r²SCAN+rVV10 run on Rb2Hg2Bi in Immm finished: optical reflectivity R at 450 nm = 40 %, optical reflectivity R at 550 nm = 51 %, optical reflectivity R at 633 nm = 46 %, optical reflectivity R at 650 nm = 44 %
r2SCAN run on V4FeGaC2 in P-6m2, hexagonal finished: optical reflectivity R at 450 nm = 51 %, optical reflectivity R at 550 nm = 52 %, optical reflectivity R at 633 nm = 57 %, optical reflectivity R at 650 nm = 58 %
r2SCAN run on ScZr5N6 in C2/m, monoclinic finished: optical reflectivity R at 450 nm = 72 %, optical reflectivity R at 550 nm = 92 %, optical reflectivity R at 633 nm = 94 %, optical reflectivity R at 650 nm = 94 %
r2SCAN run on ZrAgAu in P-6m2, hexagonal finished: optical reflectivity R at 450 nm = 62 %, optical reflectivity R at 550 nm = 62 %, optical reflectivity R at 633 nm = 61 %, optical reflectivity R at 650 nm = 59 %
r2SCAN run on Zr5Fe3 in P4/mmm, tetragonal finished: optical reflectivity R at 450 nm = 53 %, optical reflectivity R at 550 nm = 54 %, optical reflectivity R at 633 nm = 58 %, optical reflectivity R at 650 nm = 59 %
r2SCAN run on SrNi3P3 in Pm-3n, cubic finished: optical reflectivity R at 450 nm = 56 %, optical reflectivity R at 550 nm = 69 %, optical reflectivity R at 633 nm = 76 %, optical reflectivity R at 650 nm = 77 %
r2SCAN run on La3MgZn8 in R3m, rhombohedral finished: optical reflectivity R at 450 nm = 69 %, optical reflectivity R at 550 nm = 70 %, optical reflectivity R at 633 nm = 71 %, optical reflectivity R at 650 nm = 71 %
r2SCAN run on Chevrel LiMo6S8 finished: optical reflectivity R at 450 nm = 42 %, optical reflectivity R at 550 nm = 38 %, optical reflectivity R at 633 nm = 41 %, optical reflectivity R at 650 nm = 42 %
r2SCAN run on Pd5GeSb in P4/mmm, tetragonal finished: optical reflectivity R at 450 nm = 54 %, optical reflectivity R at 550 nm = 54 %, optical reflectivity R at 633 nm = 57 %, optical reflectivity R at 650 nm = 59 %
r2SCAN run on Ti3Mo2Ir in Cmmm, orthorhombic finished: optical reflectivity R at 450 nm = 53 %, optical reflectivity R at 550 nm = 59 %, optical reflectivity R at 633 nm = 59 %, optical reflectivity R at 650 nm = 60 %
r2SCAN run on Zr2Pt3 in Cmcm, orthorhombic finished: optical reflectivity R at 450 nm = 42 %, optical reflectivity R at 550 nm = 41 %, optical reflectivity R at 633 nm = 39 %, optical reflectivity R at 650 nm = 38 %
r2SCAN run on Y2Cu2B2CN in P4mm, tetragonal finished: optical reflectivity R at 450 nm = 36 %, optical reflectivity R at 550 nm = 44 %, optical reflectivity R at 633 nm = 57 %, optical reflectivity R at 650 nm = 58 %